Simulation summary

Task: estimate the rev-vdW-DF2//r2SCAN+rVV10 result for 1-dimethylamino-2-propanol adsorbed on α-cristobalite SiO2(101) with 4.9 single silanols per nm² (coverage 0.61 per nm², intact) (remark: the same calculation in r2SCAN+rVV10 missed its lab check).
Answer: energy of adsorption, negative when adsorption is favorable -1.15 eV